We ran hybrid DFT (HSE06) on O vacancy with added N near the amorphous SiO2/amorphous InGaZnO4 interface (distance from interface 1 into the amorphous InGaZnO4: 1.3 Å) (remark: one site in one model; a lower structure may be missing; the passivant doesn't stay bonded at the defect; includes a wider rearrangement of the stack; an unsure charge correction; not checked against measurements) and found that its passivation reaction energy at the midgap Fermi level of amorphous InGaZnO4, chemical potential set by N2 molecules (negative if exothermic) is 2.56 eV and its defect passivation energy using NH3 precursor, 3/2 H2 released, mid-gap Fermi level of amorphous InGaZnO4 (negative = energy released) is 3.67 eV.
We ran DFT (r2SCAN) on O vacancy with added N near the amorphous Al2O3/amorphous InGa3Zn2O8 interface (distance from interface 1 into the amorphous InGa3Zn2O8: 4.9 Å) (remark: one site in one model; a lower structure may be missing; includes a wider rearrangement of the stack; not checked against measurements) and found that its passivation reaction energy at the midgap Fermi level of amorphous InGa3Zn2O8, chemical potential set by N2 molecules (negative if exothermic) is 2.23 eV and its defect passivation energy using NH3 precursor, 3/2 H2 released, mid-gap Fermi level of amorphous InGa3Zn2O8 (negative = energy released) is 3.22 eV.